According to optB88-vdW, AlBN$_{2}$ (P$\bar{4}$m2, No. 115) (+1% biaxial strain in the (110) plane) has a theoretical smallest direct gap of 3.238 eV.
According to r²SCAN, BaHgO$_{2}$ (R$\bar{3}$m, No. 166) (-1% biaxial strain in the (0001) plane) has a (0001) out-of-plane strain of 0.652 %.
According to rSCAN, CuAu-ordered InGaP2 (P-4m2) (-1% biaxial strain in the (001) plane) has an orientationally averaged effective hole mass (harmonic average) of 0.200 mₑ, a total energy per atom referenced to zero strain of 1.745 meV per atom and an average in-plane stress (σ$_{xx}$ + σ$_{yy}$)/2 (tensile > 0) of -1.238 GPa.
According to MACE-MPA-0 (machine-learned potential), AgAlS$_{2}$ (P3m1, No. 156) (-0.75% uniaxial strain along [0001]) has a total energy per atom referenced to zero strain of 0.444 meV per atom and a σ$_{uniaxial}$ (tensile > 0) of -1.018 GPa.